DFT results

zinc-blende GaAs in F-43m, B on Ga's site next to a vacancy of Ga, charge 0, spin 3/2, about Cs symmetry, nucleus: As with 1 B at 2.13 Å and 2 Ga at 2.49 to 2.50 Å, with the most spin by PBEsol on HSE06 geometries (remark: the ground state is unsure; not a gapped ground state in this method; the isotropic part lacks core polarization; in a test radical the isotropic part was over 25% off the all-electron value) -> isotropic ⁷⁵As hyperfine coupling a 58.9 MHz, axial ⁷⁵As hyperfine coupling b (A∥ = a + 2b) 43.7 MHz
rutile GeO2 in P42/mnm, As on Ge's site, charge 0, spin 1/2, about D2h symmetry, nucleus: As with 6 O at 1.93 to 1.96 Å, part of the defect and with the most spin by r²SCAN on HSE06 geometries (remark: this charge is never the stable one; the isotropic part lacks core polarization; in a test radical the isotropic part was over 25% off the all-electron value) -> isotropic ⁷⁵As hyperfine coupling a 7325 MHz, axial ⁷⁵As hyperfine coupling b (A∥ = a + 2b) -3.49 MHz
α-gallium nitride, zinc-on-gallium substitution adjacent to an arsenic-on-nitrogen substitution, charge 0, spin 1/2, about Cs symmetry, nucleus: As with 3 Ga at 2.28 to 2.29 Å and 1 Zn at 2.37 Å, part of the defect and with the most spin by DD-PBE0 on HSE06 geometries (remark: the isotropic part lacks core polarization) -> isotropic ⁷⁵As hyperfine coupling a 71.6 MHz, axial ⁷⁵As hyperfine coupling b (A∥ = a + 2b) 188 MHz
4H-silicon carbide, titanium-on-silicon substitution adjacent to an arsenic-on-silicon substitution, 4H polytype, charge 0, spin 1/2, on the hexagonal site of Si and the quasi-cubic site of Si, about Cs symmetry, nucleus: As with 4 C at 1.89 to 1.94 Å, part of the defect, 3.2 Å from the atom with the most spin by r²SCAN on HSE06 geometries (remark: the isotropic part lacks core polarization; in a test radical the isotropic part was over 25% off the all-electron value) -> isotropic ⁷⁵As hyperfine coupling a 398 MHz, axial ⁷⁵As hyperfine coupling b (A∥ = a + 2b) 6.79 MHz